Simulation summary

With r²SCAN, we obtain for wurtzite-structure ZnO with 58.3% of its cation sites occupied by Mg (no applied stress, one SQS realization with cell contents Mg28Zn20O48) (remark: the same calculation in r2SCAN+rVV10 missed its lab check) an optical permittivity perpendicular to c of 3.27 and an optical permittivity along c of 3.34.

With HSE06, we obtain for wurtzite-structure Zn0.67Mg0.33O with 16.7% of its cation sites occupied by Be (no applied stress, one SQS realization with cell contents Zn24Mg16Be8O48) (remark: the same calculation in r2SCAN+rVV10 missed its lab check) an optical permittivity perpendicular to c of 3.24 and an optical permittivity along c of 3.30.

Calculations on wurtzite-structure Al0.67Sc0.33N with 16.7% of its cation sites occupied by Y ((0001)-oriented film at -3% biaxial strain, single Al24Sc16Y8N48 special quasirandom structure) with GGA-PBEsol (remark: the same calculation in r2SCAN+rVV10 missed its lab check) yield an optical permittivity perpendicular to c of 5.89 and an optical permittivity along c of 6.07.

Calculations on wurtzite ZnO doped with Mg (25% of all cation sites), with the dopants filling adjacent c-planes in sequence (Zn36Mg12O48 supercell, zero stress) with LDA (remark: the same calculation in r2SCAN+rVV10 missed its lab check) yield an optical permittivity perpendicular to c of 4.32 and an optical permittivity along c of 4.23.

Calculations on GaN (wurtzite), Li content 4.17% and Si content 8.33% of cation sites (no applied stress, one SQS realization with cell contents Ga42Si4Li2N48) with r²SCAN (remark: the same calculation in r2SCAN+rVV10 missed its lab check) yield an optical permittivity perpendicular to c of 5.24 and an optical permittivity along c of 5.39.

With HSE06, we obtain for wurtzite-structure Al0.67Sc0.33N with 16.7% of its cation sites occupied by Y (no applied stress, one SQS realization with cell contents Al24Sc16Y8N48) (remark: the same calculation in r2SCAN+rVV10 missed its lab check) an optical permittivity perpendicular to c of 5.08 and an optical permittivity along c of 5.27.

With LDA, we obtain for wurtzite-structure Al0.75Sc0.25N with 8.33% of its cation sites occupied by Ga ((0001)-oriented film at 0% biaxial strain, single Al32Sc12Ga4N48 special quasirandom structure) (remark: the same calculation in r2SCAN+rVV10 missed its lab check) an optical permittivity perpendicular to c of 5.24 and an optical permittivity along c of 5.49.

Calculations on AlN (wurtzite), Zn content 16.7% and Ti content 16.7% of cation sites ((0001)-oriented film at 0% biaxial strain, single Al32Zn8Ti8N48 special quasirandom structure) with r²SCAN (remark: the same calculation in r2SCAN+rVV10 missed its lab check) yield an optical permittivity perpendicular to c of 5.26 and an optical permittivity along c of 5.56.

With GGA-PBEsol, we obtain for wurtzite-structure AlN with 16.7% of its cation sites occupied by In ((0001)-oriented film at -1% biaxial strain, single Al40In8N48 special quasirandom structure) (remark: the same calculation in r2SCAN+rVV10 missed its lab check) an optical permittivity perpendicular to c of 4.95 and an optical permittivity along c of 5.22.

With r²SCAN, we obtain for wurtzite GaN with zirconium substituted on 6.25% of cation sites and a compensating cation-vacancy concentration of 2.08% of cation sites (no applied stress, one SQS realization with cell contents Ga44Zr3N48) (remark: the same calculation in r2SCAN+rVV10 missed its lab check) an optical permittivity perpendicular to c of 5.56 and an optical permittivity along c of 5.71.

With HSE06, we obtain for Al0.67Sc0.33N (wurtzite), Zn content 4.17% and Ti content 4.17% of cation sites (no applied stress, one SQS realization with cell contents Al28Sc16Ti2Zn2N48) (remark: the same calculation in r2SCAN+rVV10 missed its lab check) an optical permittivity perpendicular to c of 4.92 and an optical permittivity along c of 5.21.

With GGA-PBEsol, we obtain for oxygen-deficient wurtzite ZnO (2.08% of O sites vacant, no charge compensation) (Zn48O47 supercell, zero stress) (remark: the same calculation in r2SCAN+rVV10 missed its lab check) an optical permittivity perpendicular to c of 5.08 and an optical permittivity along c of 5.18.

With GGA-PBEsol, we obtain for wurtzite-structure GaN with 16.7% of its cation sites occupied by Y ((0001)-oriented film at -2% biaxial strain, single Ga40Y8N48 special quasirandom structure) (remark: the same calculation in r2SCAN+rVV10 missed its lab check) an optical permittivity perpendicular to c of 6.17 and an optical permittivity along c of 6.40.

Calculations on wurtzite GaN with hafnium substituted on 18.8% of cation sites and a compensating cation-vacancy concentration of 6.25% of cation sites (no applied stress, one SQS realization with cell contents Ga36Hf9N48) with GGA-PBEsol (remark: the same calculation in r2SCAN+rVV10 missed its lab check) yield an optical permittivity perpendicular to c of 6.21 and an optical permittivity along c of 6.44.

With r2SCAN+rVV10, we obtain for wurtzite Al0.67Sc0.33N with silicon substituted on 12.5% of cation sites and a compensating cation-vacancy concentration of 4.17% of cation sites (no applied stress, one SQS realization with cell contents Al24Sc16Si6N48) (remark: this method missed its lab check) an optical permittivity perpendicular to c of 5.02 and an optical permittivity along c of 5.20.

Calculations on AlN (wurtzite), Mg content 4.17% and Ge content 4.17% of cation sites (no applied stress, one SQS realization with cell contents Al44Mg2Ge2N48) with r2SCAN+rVV10 (remark: this method missed its lab check) yield an optical permittivity perpendicular to c of 4.24 and an optical permittivity along c of 4.43.

Calculations on w-AlN with mutually compensating cation and nitrogen vacancies (4.17% and 4.17% of the respective sublattices) (Al46N46 supercell, zero stress) with HSE06 (remark: the same calculation in r2SCAN+rVV10 missed its lab check) yield an optical permittivity perpendicular to c of 4.07 and an optical permittivity along c of 4.20.

With r2SCAN+rVV10, we obtain for AlN (wurtzite), Mg content 16.7% and Hf content 16.7% of cation sites ((0001)-oriented film at -1% biaxial strain, single Al32Mg8Hf8N48 special quasirandom structure) (remark: this method missed its lab check) an optical permittivity perpendicular to c of 4.76 and an optical permittivity along c of 5.00.

With r²SCAN, we obtain for wurtzite AlN with Nd on 8.33% of the cation sites (stress-free, one quasi-random Al44Nd4N48 cell) (remark: the same calculation in r2SCAN+rVV10 missed its lab check) an optical permittivity perpendicular to c of 4.60 and an optical permittivity along c of 4.74.

With r2SCAN+rVV10, we obtain for wurtzite ZnO with Mg on 16.7% of the cation sites ((0001) film at -1% biaxial strain, one quasi-random Zn40Mg8O48 cell) (remark: this method missed its lab check) an optical permittivity perpendicular to c of 3.95 and an optical permittivity along c of 4.06.

Calculations on GaN (wurtzite), Mg content 25% and W content 8.33% of cation sites (no applied stress, one SQS realization with cell contents Ga32Mg12W4N48) with HSE06 (remark: the same calculation in r2SCAN+rVV10 missed its lab check) yield an optical permittivity perpendicular to c of 5.25 and an optical permittivity along c of 5.42.

Calculations on AlN (wurtzite), Mg content 8.33% and Si content 8.33% of cation sites ((0001)-oriented film at +2% biaxial strain, single Al40Mg4Si4N48 special quasirandom structure) with LDA (remark: the same calculation in r2SCAN+rVV10 missed its lab check) yield an optical permittivity perpendicular to c of 4.54 and an optical permittivity along c of 4.74.

Calculations on wurtzite GaN with In on 8.33% of the cation sites ((0001) film at +2% biaxial strain, one quasi-random Ga44In4N48 cell) with LDA (remark: the same calculation in r2SCAN+rVV10 missed its lab check) yield an optical permittivity perpendicular to c of 6.05 and an optical permittivity along c of 6.07.

Calculations on wurtzite-structure AlN with 33.3% of its cation sites occupied by In ((0001)-oriented film at +1% biaxial strain, single Al32In16N48 special quasirandom structure) with GGA-PBEsol (remark: the same calculation in r2SCAN+rVV10 missed its lab check) yield an optical permittivity perpendicular to c of 5.53 and an optical permittivity along c of 5.78.

Calculations on GaN (wurtzite), Mg content 16.7% and Ta content 8.33% of cation sites (no applied stress, one SQS realization with cell contents Ga36Mg8Ta4N48) with r2SCAN+rVV10 (remark: this method missed its lab check) yield an optical permittivity perpendicular to c of 5.49 and an optical permittivity along c of 5.65.

With r²SCAN, we obtain for AlN (wurtzite), Zn content 4.17% and Ta content 2.08% of cation sites (no applied stress, one SQS realization with cell contents Al45Zn2TaN48) (remark: the same calculation in r2SCAN+rVV10 missed its lab check) an optical permittivity perpendicular to c of 4.34 and an optical permittivity along c of 4.56.

With GGA-PBEsol, we obtain for wurtzite-structure AlN with 16.7% of its cation sites occupied by Lu ((0001)-oriented film at +2% biaxial strain, single Al40Lu8N48 special quasirandom structure) (remark: the same calculation in r2SCAN+rVV10 missed its lab check) an optical permittivity perpendicular to c of 5.08 and an optical permittivity along c of 5.31.

With r2SCAN+rVV10, we obtain for AlN (wurtzite), Ca content 16.7% and Si content 16.7% of cation sites ((0001)-oriented film at 0% biaxial strain, single Al32Ca8Si8N48 special quasirandom structure) (remark: this method missed its lab check) an optical permittivity perpendicular to c of 4.49 and an optical permittivity along c of 4.61.

Calculations on wurtzite-structure AlN with 16.7% of its cation sites occupied by Er (no applied stress, one SQS realization with cell contents Al40Er8N48) with HSE06 (remark: the same calculation in r2SCAN+rVV10 missed its lab check) yield an optical permittivity perpendicular to c of 4.55 and an optical permittivity along c of 4.70.

Calculations on GaN (wurtzite), Sr content 25% and Hf content 25% of cation sites (no applied stress, one SQS realization with cell contents Ga24Sr12Hf12N48) with LDA (remark: the same calculation in r2SCAN+rVV10 missed its lab check) yield an optical permittivity perpendicular to c of 6.57 and an optical permittivity along c of 6.65.

Calculations on wurtzite-structure Al0.75Sc0.25N with 8.33% of its cation sites occupied by Y ((0001)-oriented film at -3% biaxial strain, single Al32Sc12Y4N48 special quasirandom structure) with LDA (remark: the same calculation in r2SCAN+rVV10 missed its lab check) yield an optical permittivity perpendicular to c of 5.45 and an optical permittivity along c of 5.63.

With GGA-PBEsol, we obtain for wurtzite-structure ZnO with 8.33% of its cation sites occupied by Ca ((0001)-oriented film at -2% biaxial strain, single Zn44Ca4O48 special quasirandom structure) (remark: the same calculation in r2SCAN+rVV10 missed its lab check) an optical permittivity perpendicular to c of 4.84 and an optical permittivity along c of 5.00.